{"formula": "orthorhombic P₃Si₂Zn", "sg": "Imm2, No. 44", "xc": "DFT-r2SCAN", "interband ε2 (3 eV)": 3.9, "interband ε2 (5 eV)": 15}
{"formula": "rhombohedral Cu₃FeCmTi₃O₁₂", "sg": "R3̄, No. 148", "xc": "r2SCAN+U", "density [g/cm³]": 6.69, "net moment [μB per formula unit]": 9, "formation energy with spin-orbit coupling [eV/atom]": -2.406}
{"formula": "trigonal S₃ScSr₂", "sg": "P3̄m1, No. 164", "xc": "DFT-r2SCAN", "quadrupole coupling size (Sc) [MHz]": 1.41, "highest NQR line (Sc) [MHz]": 0.302}
{"formula": "orthorhombic AgAlO₆Se₂", "sg": "Pna2₁, No. 33", "xc": "DFT-r2SCAN", "hole mass (along b) [m_e]": 3.0, "hole mass (along c) [m_e]": 3.6, "hole mass (along a) [m_e]": 5.2}
{"formula": "Sc2ZrCu4Si4", "sg": "Immm", "xc": "DFT-r2SCAN", "field gradient Vzz (Sc) [×10²¹ V/m²]": 1.34, "field gradient's asymmetry (Sc)": 0.07, "quadrupole coupling size (Sc) [MHz]": 7.11, "highest NQR line (Sc) [MHz]": 1.52, "field gradient Vzz (Zr) [×10²¹ V/m²]": 3.71, "field gradient's asymmetry (Zr)": 0.01}
{"formula": "orthorhombic BaCuMg₂", "sg": "Cmcm, No. 63", "xc": "DFT-r2SCAN", "absorption of a small sphere in water (400 to 700 nm) [μm²/μm³]": 21, "absorption of a small sphere in water (700 to 1350 nm) [μm²/μm³]": 6.6}
{"formula": "La2ZnMnO6", "sg": "R-3", "xc": "r2SCAN+U", "electrons per atom (filled shells, Mn 3d)": 4.8, "band centre from the valence band top (filled shells, Mn 3d) [eV]": -3.59, "electrons per atom (filled shells, O 2p)": 4.9, "band centre from the valence band top (filled shells, O 2p) [eV]": -2.22}
{"formula": "monoclinic HIRb", "sg": "C2/m, No. 12", "xc": "r2SCAN+rVV10", "quadrupole coupling size (H) [MHz]": 0.210, "highest NQR line (H) [MHz]": 0.159, "field gradient Vzz (I) [×10²¹ V/m²]": -1.09, "field gradient's asymmetry (I)": 0.60, "quadrupole coupling size (I) [MHz]": 18.1, "highest NQR line (I) [MHz]": 5.12}
{"formula": "orthorhombic HfO₂", "sg": "Pbcn, No. 60", "xc": "DFT-r2SCAN", "electron effective mass [electron masses]": 0.97}
{"formula": "orthorhombic CoMn₂Si", "sg": "Pmmm, No. 47", "xc": "DFT-r2SCAN", "elastic constant (C11) [GPa]": 177, "elastic constant (C12) [GPa]": 120, "elastic constant (C13) [GPa]": 75.9, "elastic constant (C22) [GPa]": 289, "elastic constant (C23) [GPa]": 30.4, "elastic constant (C33) [GPa]": 273}
{"formula": "tetragonal Au₆InSb", "sg": "P4/mmm, No. 123", "xc": "DFT-HSE06", "calculated band gap with spin-orbit coupling [eV]": 0.00}
{"formula": "cubic AgF₆Fr₂Y", "sg": "Fm3̄m, No. 225", "xc": "DFT-r2SCAN", "energy above hull [meV/atom]": 0.0, "density [g/cm³]": 6.26, "formation energy with spin-orbit coupling [eV/atom]": -3.186}